Calculated properties

At the RPBE//rev-vdW-DF2 level, CCHCHCCCHO(ads) → CCHCHCCCO(ads) + H(ads) on the Rh(211) surface shows an activation energy from the adsorbed reactant of 0.78 eV. At the rev-vdW-DF2 level, the reaction RuCp(CO)2* → RuCp(CO)* + CO* on Ru(10-15) (remark: this method missed its lab check) shows an activation energy from the adsorbed reactant of 0.08 eV. According to RPBE//rev-vdW-DF2, the reaction RuCp2* → Ru(Cp)* + (Cp)* on Ru/Si-terminated CsCl-type RuSi(110) (remark: the saddle is mainly another motion than the bond's breaking; the reactant is unbound in this method, so this means little) has an activation energy from the adsorbed reactant of 2.66 eV. At the rev-vdW-DF2 level, the surface reaction MoO$_2$(ads) → MoO(ads) + O(ads) on the Mo/N-terminated (001) plane of β-Mo$_2$N (remark: this method missed its lab check) shows an activation energy from the adsorbed reactant of 1.86 eV. According to RPBE//rev-vdW-DF2, the reaction IrF* → Ir* + F* on Ir(211) precovered with 5.5 F per nm² (1.09 nm² cell) (remark: the barrier may be too high, as the path starts above the reactants' lowest state) has an activation energy from the adsorbed reactant of 2.12 eV and a change in transition-state energy from the clean surface, with both energies relative to the gas of 2.11 eV. At the RPBE//rev-vdW-DF2 level, the reaction cyclo[CH2CH2CH2CH2CH2]* → cyclo[CH2CH2CH2CH2CH]* + H* on N-terminated ε-TaN(10-11) shows an activation energy from the adsorbed reactant of 0.57 eV and a transition-state energy referenced to the vapour-phase reactant of 0.62 eV. At the RPBE//rev-vdW-DF2 level, the decomposition of adsorbed cyclic CH(SiCl$_2$)CHCHCHCH to adsorbed cyclopentadienyl and adsorbed SiCl$_2$ on the silicon-terminated (011) surface of PtSi (axes ordered b < a < c) shows an activation energy from the adsorbed reactant of 1.31 eV. According to rev-vdW-DF2, loss of a C atom from CCCHCHCC* to the Mo(110) surface, leaving CCHCHCC* + C* (remark: this method missed its lab check) has an activation energy from the adsorbed reactant of 1.10 eV. At the rev-vdW-DF2 level, the surface reaction MoCl$_2$_ads → MoCl_ads + Cl_ads on tetragonal MoSi$_2$(110) terminated by both Mo and Si atoms (remark: this method missed its lab check) shows an activation energy from the adsorbed reactant of 0.82 eV. At the optB88-vdW//rev-vdW-DF2 level, the dissociation of adsorbed Si$_2$Cl$_6$ into 2 adsorbed SiCl$_3$ on Si-terminated IrSi(011) (lattice parameters b < a < c) (remark: the same calculation in rev-vdW-DF2 missed its lab check; only an estimate, as no saddle converged) shows an activation energy from the adsorbed reactant of 0.82 eV and a transition-state energy referenced to the vapour-phase reactant of 0.10 eV. At the r2SCAN+rVV10//rev-vdW-DF2 level, the reaction AlHCl* → AlCl* + H* on Al-terminated Al3Ti(110) (remark: the same calculation in rev-vdW-DF2 missed its lab check) shows an activation energy from the adsorbed reactant of 0.40 eV. According to r2SCAN+rVV10//rev-vdW-DF2, scission of surface-bound CH$_3$C(CH)(CH$_3$)NH$_2$ into surface-bound CH$_3$C(CH)CH$_3$ and NH$_2$ on Cu(111) (remark: the same calculation in rev-vdW-DF2 missed its lab check) has an activation energy from the adsorbed reactant of 1.20 eV. At the rev-vdW-DF2 level, the dissociation step SiClOCH(CH$_3$)$_2$(a) → CH$_3$CH(CH$_3$)O(a) + SiCl(a) on the Si-terminated C49-TiSi$_2$(021) slab (bulk cell with a < c < b) (remark: this method missed its lab check) shows an activation energy from the adsorbed reactant of 0.39 eV. According to r2SCAN+rVV10//rev-vdW-DF2, scission of surface-bound Co(CH$_2$CHCH$_2$)(CO)$_2$ into surface-bound Co(CH$_2$CHCH$_2$)(CO) and CO on the Al/Co termination of CoAl(110) (remark: the same calculation in rev-vdW-DF2 missed its lab check; the energy of spin polarization is rev-vdW-DF2's; may be too high, as its change with spin is borrowed; an earlier saddle may be higher; the slab's lower magnetic state isn't used) has an activation energy from the adsorbed reactant of 0.32 eV. According to optB88-vdW//rev-vdW-DF2, surface decomposition of SiHCl* to SiH* + Cl* on the Si termination of Mo$_5$Si$_3$(110) (remark: the same calculation in rev-vdW-DF2 missed its lab check) has an activation energy from the adsorbed reactant of 0.82 eV. At the RPBE//rev-vdW-DF2 level, the reaction Al(Cp)* → Al* + (Cp)* on Al/Ir-terminated IrAl(110) shows an activation energy from the adsorbed reactant of 1.74 eV and a transition-state energy referenced to the vapour-phase reactant of -0.93 eV. At the rev-vdW-DF2 level, the reaction C2* → 2 C* on Si-terminated tetragonal WSi2(112) (remark: this method missed its lab check; the surface itself rearranges) shows an activation energy from the adsorbed reactant of 1.76 eV. At the optB88-vdW//rev-vdW-DF2 level, the reaction Al(N(CH3)2)(iPr-amd)* → Al(N(CH3)2)* + iPr-amd* on Al/Ni-terminated NiAl(110) (iPr-amd: N,N'-diisopropylacetamidinate) (remark: the same calculation in rev-vdW-DF2 missed its lab check; the saddle has no imaginary mode on a rigid slab; DFT didn't follow the whole path) shows an activation energy from the adsorbed reactant of 1.47 eV. At the optB88-vdW//rev-vdW-DF2 level, surface decomposition of SiI$_3$* to SiI$_2$* + I* on the Si termination of TaSi$_2$(10$\bar{1}$2) (remark: the same calculation in rev-vdW-DF2 missed its lab check) shows an activation energy from the adsorbed reactant of 0.07 eV. At the rev-vdW-DF2 level, the decomposition of adsorbed AlCp(CH$_3$CH(CH$_2$)CH$_3$)2 to adsorbed AlCp(CH$_3$CH(CH$_2$)CH$_3$) and adsorbed CH$_3$CH(CH$_2$)CH$_3$ on the Al/Sc-terminated (111) surface of Al$_3$Sc (remark: this method missed its lab check) shows an activation energy from the adsorbed reactant of 0.55 eV and a transition-state energy referenced to the vapour-phase reactant of -1.03 eV. According to rev-vdW-DF2, scission of surface-bound Co(CH$_2$CCH$_2$)(CO) into surface-bound Co(CH$_2$CCH$_2$) and CO on Co(0001) (remark: this method missed its lab check) has an activation energy from the adsorbed reactant of 0.49 eV. According to RPBE//rev-vdW-DF2, dissociation of adsorbed SiH$_2$I$_2$ into adsorbed SiH$_2$I and an adsorbed I atom on Ni-terminated δ-Ni$_2$Si(100) (axes b < a < c) (remark: an adsorbate has partly split; it probably has a faster way to split) has an activation energy from the adsorbed reactant of 0.26 eV. According to RPBE//rev-vdW-DF2, the reaction COOH* → CO2* + H* on Co/Si-terminated CoSi(100) has an activation energy from the adsorbed reactant of 1.21 eV. At the RPBE//rev-vdW-DF2 level, scission of surface-bound Co(CO)(NO) into surface-bound Co(NO) and CO on the Co/Si termination of CoSi$_2$(110) (remark: the surface itself rearranges; the saddle is mainly another motion than the bond's breaking) shows an activation energy from the adsorbed reactant of 0.21 eV. According to optB88-vdW//rev-vdW-DF2, the reaction Cu(dmap)* → Cu(CH3N(CH3)CH2CH(CH2)O)* + H* on Al-terminated θ-CuAl2(001) (dmap: 1-dimethylamino-2-propoxide) (remark: the same calculation in rev-vdW-DF2 missed its lab check) has an activation energy from the adsorbed reactant of 1.66 eV. At the optB88-vdW//rev-vdW-DF2 level, the reaction Al(N(CH3)2)(Cp)* → Al(N(CH3)2)* + (Cp)* on Al-terminated Al3Ta(110) (remark: the same calculation in rev-vdW-DF2 missed its lab check) shows an activation energy from the adsorbed reactant of 1.26 eV. According to optB88-vdW//rev-vdW-DF2, SiCl$_3$I* -> SiCl$_3$* + I* on RhSi(011) with the MnP structure, Si-terminated, in the b < a < c setting (remark: the same calculation in rev-vdW-DF2 missed its lab check; only an estimate, as no saddle converged) has an activation energy from the adsorbed reactant of 0.22 eV and a transition-state energy referenced to the vapour-phase reactant of -0.54 eV. At the optB88-vdW//rev-vdW-DF2 level, the reaction iPr-amd* → CH3CH(CH3)NC(CH2)NCH(CH3)CH3* + H* on Ni/Si-terminated NiSi(111) (iPr-amd: N,N'-diisopropylacetamidinate) (remark: the same calculation in rev-vdW-DF2 missed its lab check) shows an activation energy from the adsorbed reactant of 1.34 eV. According to RPBE//rev-vdW-DF2, surface decomposition of N(CH$_3$)$_2$* to CH$_3$NCH$_2$* + H* on the Si termination of NbSi$_2$(10$\bar{1}$2) has an activation energy from the adsorbed reactant of 1.46 eV. According to optB88-vdW//rev-vdW-DF2, the reaction Al(N(CH3)2)2(acac)* → Al(N(CH3)2)(acac)* + N(CH3)2* on Al-terminated RuAl(100) (acac: acetylacetonate) (remark: the same calculation in rev-vdW-DF2 missed its lab check; the program warned about an electronic state) has an activation energy from the adsorbed reactant of 0.31 eV and a transition-state energy referenced to the vapour-phase reactant of -3.30 eV. According to optB88-vdW//rev-vdW-DF2, HCO* → CO* + H* on Al/Rh-terminated RhAl(110) (remark: the same calculation in rev-vdW-DF2 missed its lab check) has an activation energy from the adsorbed reactant of 0.76 eV.